Calculations on MgEr$_2$ in I4/mmm with WC yield a density of states within about 0.2 eV of the Fermi energy of 11.62 states/eV per atom, a mean carrier speed at the Fermi energy of 0.268 10⁵ m/s, a spin polarisation in the vicinity of the Fermi level of -93.01 % and a maximum local spin moment of 2.354 Bohr magnetons. Calculations on ordered LiHf$_{0.25}$Ti$_{0.75}$RhPb in P-43m with LAK (remark: doubtful) yield a reciprocal of the direction-averaged inverse hole effective mass of 0.730 mₑ. Calculations on the (010) facet of ordered W$_{0.2}$Mo$_{0.8}$Ge$_2$ in Fmmm (8.2 Å thick film) with HSEsol (remark: doubtful: it includes the strain energy of another functional's geometry) yield a surface energy of 1.9 J/m^2. Calculations on the (100) facet of Cu$_2$GeS$_3$ in Imm2 (5.6 Å thick film) with GGA-PBEsol yield an electron affinity (EA) of 5.0 eV. Calculations on a neutral lattice vacancy (VSe) (site 2 of 4) in Se in P2$_1$2$_1$2$_1$ (32-atom supercell, referenced to the pure elements) with r2SCAN-L (remark: doubtful: it includes the strain energy of another functional's geometry) yield a defect formation energy of 0.1 eV. Calculations on the (110) facet of WRhPt$_3$Ni in Cmcm (8.1 Å thick film) with GGA-PBEsol yield a vacuum work function of 5.1 eV. With r²SCAN, we obtain for the (0001) facet of Au$_3$Cu$_3$Ga in P6$_3$/m (6.7 Å thick film) a vacuum work function of 5.0 eV. With GGA-PBEsol, we obtain for Hf$_2$CoSb in P2$_1$/m a V/N of 19 Å³ per atom. Calculations on a neutral Ga vacancy in Pt2CuGa in P4/mmm (32-atom cell, from the pure elements) with PET-OMat-S (machine-learned potential) yield a defect formation energy of 2.3 eV. With GGA-PBEsol, we obtain for CoPt$_3$Cu$_5$ in Fmm2 a formation energy of 0.0 eV per atom. With WC, we obtain for Sc$_2$ZnAl in P4/mmm a density of states within about 0.2 eV of the Fermi energy of 0.643 states/eV per atom and a mean carrier speed at the Fermi energy of 3.418 10⁵ m/s. With vdW-DF-cx, we obtain for the (110) facet of VRuIrGa in F-43m (8.5 Å thick film) (remark: doubtful: it includes the strain energy of another functional's geometry) a surface energy of 2.3 J/m^2. Calculations on IrZn$_2$Ge in P6$_3$/mmc with GGA-PBEsol yield a V/N of 15 Å³ per atom. Calculations on the (101) facet of alpha-CuAlBr$_4$ (5.0 Å thick film) with GAM yield an ionisation energy of 6.0 eV. With r2SCAN+rVV10, we obtain for the (101) facet of NaTlO$_2$ in I4$_1$/amd (4.3 Å thick film) a surface energy of 0.7 J/m^2. With GGA-PBEsol, we obtain for V$_3$MoB$_4$ in Pm a longitudinal wave velocity of the polycrystalline aggregate of 9.651 km/s, an isotropic aggregate V$_S$ of 5.973 km/s and a Debye temperature (elastic) of 935.1 K. With r2SCAN+rVV10, we obtain for a neutral Mo vacancy (14-fold site) in Mo4Cr3 in P6/mmm (28-atom cell, Cr-rich) a defect formation energy of 3.1 eV. Calculations on the (100) facet of ordered In$_{0.6}$Al$_{0.4}$As$_{0.2}$Sb$_{0.8}$ in I-4m2 (6.7 Å thick film) with PET-MAD-S 1.6 (machine-learned potential) yield a surface energy of 0.6 J/m^2. With GGA-PBEsol, we obtain for an ultrathin sheet of ZrS$_2$Br$_2$ an electron affinity (EA) of 4.6 eV. With r2SCAN+SOC, we obtain for the (001) facet of Mg$_3$IrCu in Cmcm (8.9 Å thick film) (remark: doubtful: it includes the strain energy of another functional's geometry) a surface energy of 1.2 J/m^2. With GGA-PBEsol, we obtain for Mn$_3$Fe$_4$ in R3m (remark: not the ground state) a V/N of 10 Å³ per atom. Calculations on a Fe substitutional on Ge (FeGe) in Zr$_3$GeO$_8$ in I-42m (on 1 of 4 sublattice sites) with GAM (remark: doubtful) yield a calculated largest eigenvalue gap in the neighborhood of the Fermi level of 0.898 eV. With GGA-PBEsol, we obtain for the (100) facet of Ba$_2$VS$_4$ in I4/mmm (11.5 Å thick film) a vacuum work function of 4.2 eV. Calculations on Sc$_5$Au$_4$In in P4/mmm with PET-MAD-S 1.6 (machine-learned potential) (remark: without LO-TO splitting) yield a highest-frequency Γ mode without LO–TO splitting of 240 cm^-1.